Computed values

Formula  Symmetry  Case  Method  Remark  Result
CuAlP₂S₆ (monolayer, CuInP₂S₆-type)  -  uniform switching path, fixed lattice constants  r2SCAN+rVV10  not checked against measurements  switching barrier 166.35 meV per 10-atom cell
c-In₂O₃  -  Zn substituting for In paired with Al substituting for In (Zn_In–Al_In), charge 0, spin 1/2, on the In site with 6 O at a mean 2.18 Å and the In site with 6 O at a mean 2.19 Å, about C1 symmetry, nucleus: In with 6 O at 2.13 to 2.27 Å, 4.89 Å from the atom with the most spin  r2SCAN on HSE06 geometries  a lower, rearranged state exists; the sign means little, as η is near 1  NQCC of ¹¹⁵In -91.9 MHz
polar orthorhombic (Pca21) Hf₀.₅Zr₀.₅O₂ with Y on 6.25% of the cation sites and Cl on 3.12% of the anion sites  -  zero external stress, random alloy modelled by one Hf₁₅Zr₁₅Y₂O₆₂Cl₂ SQS  r2SCAN+rVV10  -  mean Born charge of yttrium 4.01 e; mean Born charge of hafnium 5.24 e; mean Born charge of zirconium 5.30 e; mean Born charge of oxygen -2.64 e; mean Born charge of chlorine -1.15 e
SiMe3(NHSiMe3) adsorbed on bare rutile TiO2(110)  -  coverage 0.87 per nm², intact  r2SCAN+rVV10  -  E_def,surf 0.36 eV; deformation energy of the adsorbate 0.55 eV; adsorbate-surface interaction energy E_int at the adsorbed geometry -2.29 eV; E_c^nl contribution to E_ads -0.79 eV
zinc-blende GaP  F4̄3m, #216  Te substituting for P paired with O substituting for P (Te_P–O_P), charge +1, spin 1/2, about C1 symmetry, nucleus: P with 4 Ga at 2.32 to 2.37 Å, 2.37 Å from the atom with the most spin  HSE  this charge is never the stable one; the isotropic part lacks core polarization  ³¹P principal hyperfine coupling constant (smallest in magnitude) 65.0 MHz; ³¹P A-tensor principal component of second-largest magnitude 68.3 MHz; ³¹P A-tensor principal component of greatest magnitude 110 MHz
H₂O₂-mediated cleavage of the Ge–N bond in aqueous solution (O–O bond preserved, oxidised germanium nitride surface modelled as a GeF₃-NH₂ cluster)  -  3 added explicit waters, c(etchant) = 1 mol/L, along the associative path  LC-ωPBE-D3(BJ)/SMD//B3LYP-D4  this method missed its lab check; in ωB97M-V/SMD it lies below a neighboring minimum, so is no barrier from that side  ΔG(TS3, H transfer) vs. separated reactants at 25 °C -1.0 kJ mol⁻¹
SiO₂ on Si₀.₅Ge₀.₅(001) pseudomorphic to Si  -  Si atom (bonded to 1 H at 1.46 Å and 3 O at 1.63 to 1.65 Å; bonded to the added H; 2.0 Å into the amorphous SiO2 from the interface) at interstitial H (charge -1; 2.0 Å into the amorphous SiO2 from the interface) in a stack  HSE06 ΔSCF  atoms' shifts narrowly missed their lab check; one small model of the interface; the alloy is an ordered stand-in; the frozen core made Si's shifts 12% too large in test molecules  XPS binding-energy shift of Si 2p from the same atom's defect-free value -0.42 eV
Ir  Fm3̄m, #225  solute element W at the (111)-oriented free surface, vicinal (332) face without reconstruction, 12.5 Å terraces separated by close-packed B ledges (triangular microfacets), one W solute per 8.1 Å of ledge, replacing an outermost-layer Ir atom at the foot of the ledge  GGA-PBEsol  -  atomic magnetic moment of tungsten 0.0 μB
amorphous SiO₂ with a free OH density of 1.4 nm⁻²  -  etch step (*O)3Si(OH) + HCl(g) → (*O)3SiCl + H2O(g) (HCl replacing OH), Si center with Si-O distances of 1.62, 1.64, 1.64 and 1.66 Å before reaction, 1.62 Å bond cleaved, 1.45 nm² simulation cell  transition-state theory on HSE06-D3(BJ)//r2SCAN+rVV10 with a ωB97M-V cluster correction  r2SCAN+rVV10 missed its lab check on barriers; one patch of a glass that a learned potential made; one site of one small amorphous model; other bonds change too; the surface is metastable, as it has a lower form  log10(r/s⁻¹) for barrier crossing per vacant site from the gas at 1 Torr and 25 °C -14.0; log10(r/s⁻¹) for barrier crossing per vacant site from the gas at 1 Torr and 250 °C -7.2; log10 k (k in s⁻¹, reaction from the adsorbed state, 25 °C) -10.3; log10 k (k in s⁻¹, reaction from the adsorbed state, 250 °C) -0.8
Ga–O bond cleavage in Ga(OH)₂(H₂O)-OGa(OH)₂(H₂O) (a cluster model of Ga₂O₃) by H₂SO₄ in aqueous solution  -  with 3 extra waters treated explicitly, 1 mol L⁻¹ preassembled etchant, metal first coordinates the incoming group  ωB97M-V/C-PCM//B3LYP-D4  this method missed its lab check; the change with temperature is unreliable; the metal has fewer neighbors than in many solids, so may react far more easily than its film; the metal may hold too few waters; ωB97M-V's barriers on metals are below measured ones; forms with a further bridge, which can be much lower, were left out  log₁₀(k_TST/s⁻¹) per bond (80 °C, [preassociated etchant] = 1 M) 3.5; log₁₀(k_TST/s⁻¹) per bond (160 °C, [preassociated etchant] = 1 M) 5.2
the reaction Ru(CH2CHCHCH2)(PhEt)(g) + 8 N2O(g) → Ru(s) + PhEt(g) + 4 CO2(g) + 3 H2(g) + 8 N2(g)  -  PhEt: ethylbenzene  CCSD(T) with measured sublimation enthalpies  -  Δ_rH(298 K) -25.09 eV
bare GaN(101̄0) surface  -  N atom (bonded to 2 C and Si, and to Ga of the surface) of intact adsorbed SiH3(NiPr2), coverage 1.01 × 10¹⁴ cm⁻²  HSE06 ΔSCF on r2SCAN+rVV10 geometries  its lab check passed, but had no case like this; at best metastable, as a reacted form is lower  N 1s binding energy (referenced to the vacuum level of the adsorbate-free surface, calibrated to one measured line) 404.62 eV; XPS chemical shift of N 1s from the substrate component 2.84 eV
amorphous In-Ga-Zn oxide (In:Ga:Zn = 1:2:1)  -  O atom (bonded to 1 In, 1 Ga and 1 Zn; 2.83 Å from the defect) at an O vacancy holding two H (charge 0; as two H on metals; the missing O was bonded to 1 In, 1 Ga and 1 Zn; nearest metals Zn at 1.8 Å, Ga at 2.1 Å, In at 2.6 Å, Ga at 3.1 Å and Ga at 3.2 Å)  LAK on r2SCAN geometries  such values missed their lab check; a learned potential made the glass  C_Q(¹⁷O) 5.49 MHz
InGaZnO₄  P2/m, #10  missing Zn atom paired with Al substituting for Zn (v_Zn–Al_Zn), cation-ordered structure, total magnetic moment 1 μB for q = +2 and 0 μB for q = +1  HISS  one charge is never the lowest (negative U); such barriers missed their lab check, and real ones can be far lower  height of the crossing point above the initial-state minimum in the configuration coordinate diagram, electron capture at q = +2 0.09 eV; E_b (Marcus), electron capture, q = +2 0.10 eV; classical hole capture barrier at charge +1 from the configuration coordinate diagram 0.00 eV; non-radiative hole-capture barrier by Marcus theory, starting from charge state +1 0.00 eV
indium zinc oxide (amorphous, 1 In per 2 Zn)  -  In atom (bonded to 6 O at 2.13 to 2.32 Å), pristine, quenched model 7  LAK on r2SCAN geometries  such values missed their lab check, which had only other elements; a learned potential made the glass  indium-115 quadrupolar coupling C_Q -155 MHz
amorphous In-Zn oxide (In:Zn = 1:5)  -  O atom (neighbours Zn at 1.97 Å (which has 4 O), Zn at 1.98 Å (4 O), Zn at 2.00 Å (3 O), In at 2.14 Å (5 O); 3.66 Å from the defect) at an O vacancy (charge 0; the missing O was bonded to 1 In and 3 Zn; nearest metals Zn at 1.6 Å, Zn at 1.7 Å, In at 2.2 Å, Zn at 2.6 Å and Zn at 3.1 Å), 1 eV broadening, energy scale calibrated to ZnO's measured peak  r2SCAN with half a core hole  such values missed their lab check; a learned potential made the glass  X-ray absorption onset E_onset at the O K edge (0.25 Mb criterion) 531.27 eV; O K-edge absorption centroid position in the 528–548 eV window 538.98 eV; O K-edge XANES peak energy (peak 1 of 4) 532.4 eV; energy position of oxygen K-edge XANES peak 2 of 4 536.3 eV; energy position of peak 3 of 4 in the O K-edge absorption spectrum 539.4 eV; O K-edge NEXAFS peak position (4th of 4) 544.7 eV
single Ag adatom on 3% biaxially tensile-strained Ta(110)  -  -  transition-state theory on r2SCAN+rVV10  not checked against measurements; the program warned about an electronic state  rate constant k_hop(25 °C) per path, easiest direction 8.3e+06 s⁻¹; rate constant k_hop(100 °C) per path, easiest direction 8.6e+07 s⁻¹; rate constant k_hop(250 °C) per path, easiest direction 1.2e+09 s⁻¹; rate constant k_hop(400 °C) per path, easiest direction 5.4e+09 s⁻¹
bare non-crystalline Al₂O₃  -  C atom (bonded to 3 H and Si; one of 3 alike) of intact adsorbed SiMe3(NMe2), coverage 0.90 × 10¹⁴ cm⁻²  PBEsol ΔSCF on r2SCAN+rVV10 geometries  its lab check passed, but had no case like this; one small patch, and a learned potential made the glass; at best metastable, as a reacted form is lower  C 1s binding energy (referenced to the vacuum level of the adsorbate-free surface, calibrated to one measured line) 290.26 eV
reaction Ni(iPr-amd)2* → Ni(iPr-amd)* + iPr-amd* on Al/Ni-terminated NiAl(110)  -  iPr-amd: N,N'-diisopropylacetamidinate  optB88-vdW//rev-vdW-DF2  the same calculation in rev-vdW-DF2 missed its lab check  barrier height from the adsorbed reactant to the transition state 0.19 eV; energy of the activated complex relative to the reactant in the gas phase -2.18 eV
polar orthorhombic (Pca21) HfO2 with Y on 6.25% of the cation sites, Ce on 3.12% of the cation sites and compensating vacancies on 1.56% of the O sites  -  stress-free, one quasi-random Hf29Y2CeO63 cell  HSE  -  mean static dielectric constant at fixed strain 21.6; long-axis (a) static dielectric constant, strain-clamped 19.0; ε_22(0), electronic plus ionic, at fixed strain 22.7; static relative permittivity ε_r along the polar c-axis at constant strain 23.0
β-Si3N4(0001) with 6.0 NH2 and 6.0 NH per nm²  -  reaction N-H* + SiBr4 → N-SiBr3* + HBr (first ligand exchange), 1.50 nm² cell  r2SCAN+rVV10  not checked against measurements; includes a rearrangement after desorption  energy required to desorb the gaseous product -0.08 eV
diamond (C)  -  Fe on a lattice site (Fe_C), charge -1, spin 1/2, about C3v symmetry, nucleus: C with 4 C at 1.52 to 1.55 Å, 3.97 Å from the atom with the most spin, mean of 3 alike  HSE  -  A_iso(¹³C) 10.5 MHz; anisotropic ¹³C HFC A_aniso (A∥ = A_iso + 2A_aniso) 1.00 MHz; spin density integrated over the atom's Voronoi cell 0.007 electrons; net s-electron spin within the atom's projector augmented-wave sphere 0.001 electrons; PAW-sphere p spin population of the atom 0.004 electrons
indium zinc oxide (amorphous, 5 In per 1 Zn)  -  O atom (neighbours In at 2.10 Å (which has 5 O), In at 2.12 Å (5 O), In at 2.30 Å (6 O), In at 2.31 Å (5 O); 2.43 Å from the defect) at an O vacancy (charge 0; the missing O was bonded to 4 In; nearest metals In at 1.9 Å, In at 2.3 Å, In at 2.5 Å, In at 2.7 Å and Zn at 3.1 Å)  r2SCAN with a full core hole  such values missed their lab check; a learned potential made the glass; it may ionize in a larger cell  chemical shift of the O K absorption edge onset vs. the same atom with the defect absent -0.25 eV; ΔE_centroid (O K-edge XAS, relative to the same atom without the defect) -0.35 eV
hydroxylated monoclinic ZrO₂ (1̄11) facet with 4.5 μ-OH groups per nm²  -  C atom (in C9H24N3Zr; bonded to 3 H and N; one of 3 alike) of the adsorbed product of the step O-H* + Zr(NEtMe)4 → O-Zr(NEtMe)3* + HNEtMe, coverage 0.75 × 10¹⁴ cm⁻²  r2SCAN ΔSCF on r2SCAN+rVV10 geometries  not checked against measurements; the product may have lower forms  C 1s core-level shift (CLS) vs. gas-phase Zr(NEtMe)4 C bonded to 3 H and N, mean of 4 alike atoms -0.85 eV; initial-state part of the C 1s shift (relative to C bonded to 3 H and N in gaseous Zr(NEtMe)4, a mean over 4 such atoms) 0.30 eV; final-state (screening) part of the C 1s shift (relative to C bonded to 3 H and N in gaseous Zr(NEtMe)4, a mean over 4 such atoms) -1.15 eV
additional germanium atom in an a-C:H matrix with 36 atomic percent hydrogen  -  q = +1, E_F = E_g/2 above the VBM, average of the lowest-energy sites of all cells  DD-PBE0 on r2SCAN geometries  not checked against measurements; the glass is a bond-switching model; charge or spin leaves the guest in some cells; the glass settled further in some cells  formation energy with μ_Ge set to the energy of an isolated Ge atom 0.00 eV
tetragonal (P42/nmc) Hf0.5Zr0.5O2 with Ho on 6.25% of the cation sites and compensating vacancies on 1.56% of the O sites  -  stress-free, one quasi-random Hf15Zr15Ho2O63 cell  r2SCAN+rVV10  -  average bond distance of O to its bonded neighbors 2.159 Å
amorphous In-Ga-Zn oxide (In:Ga:Zn = 1:3:6)  -  Zn atom (bonded to 4 O; 2.37 Å from the defect) at interstitial H (charge -1; as a hydroxyl; nearest metals Zn at 2.4 Å, Zn at 2.4 Å, Ga at 2.6 Å, In at 2.7 Å and Ga at 3.0 Å)  r²SCAN  such values missed their lab check; a learned potential made the glass; metals trap two of the electrons, and in HSE06 such forms are almost never as stable as charge +1; includes a lasting rearrangement of the glass  nuclear quadrupole coupling constant C_Q of ⁶⁷Zn 37.9 MHz; EFG tensor asymmetry 0.56
gaseous ScCl2Br  -  name: bromodichloroscandium  G0W0@ωB97X-D3(BJ)//ωB97X-D3(BJ)  not checked against measurements  electron binding energy of occupied level 7, numbered downward from the highest with degenerate levels taken together 23.6 eV; electron binding energy of occupied level 8, numbered downward from the highest with degenerate levels taken together 24.5 eV
aqueous Si(OH)₂F-GeH₃ + HF₂⁻ reaction (Si–Ge cleavage, SiGe cluster model)  -  3 added explicit waters, c(etchant) = 1 mol/L, along the associative path  ωB97M-V/C-PCM//B3LYP-D4  this method missed its lab check; ωB97M-V's barriers for Ge and SiGe are far above those from measured etch rates  overall free-energy barrier ΔG‡ (25 °C, largest climb from the reactants or any earlier minimum) 36.5 kJ mol⁻¹; log10 of the pseudo-first-order Eyring rate constant per bond in s⁻¹ at 25 °C and 1 mol/L etchant 6.4
bixbyite Y₂O₃  -  Hf substituting for Y (Hf_Y), Y site in a shell of 6 O, mean radius 2.28 Å, charge states 0 and -1 with net moments of 1 μB and 0 μB respectively, the 0 state being metastable  HISS  a lower electronic state was found; such values missed their lab check  vertical photoionisation energy for electron release from charge state -1 1.68 eV
surface dissociation step CH₂CH* + * → C₂H₂* + H* on Si/Ti-terminated Ti₅Si₃(0001)  -  -  r2SCAN+rVV10//rev-vdW-DF2  the same calculation in rev-vdW-DF2 missed its lab check; run without spin, with rev-vdW-DF2's change with spin added; the program warned about an electronic state; no saddle, as the path falls straight to the products; the top lies below the separated reactants or products  barrier along the proposed path, relative to the adsorbed reactant -0.03 eV
bare C54-phase TiSi₂(001)  -  F atom (bonded to C) of intact adsorbed CF, coverage 0.64 × 10¹⁴ cm⁻²  r2SCAN ΔSCF on r2SCAN+rVV10 geometries  not checked against measurements; the thin slab distorts; the surface is metastable, as it has a lower form; at best metastable, as a reacted form is lower  F 1s BE shift (after adding the work function of the surface without adsorbates, reference: F attached to H in HF vapor) -5.07 eV; F 1s BE shift, initial-state part (adsorbate-free surface WF added, reference: F bonded to H in gas-phase HF) -0.12 eV; electronic relaxation part of the work-function-corrected fluorine 1s XPS shift vs. F attached to H in HF vapour (Φ of the adsorbate-free surface added) -4.95 eV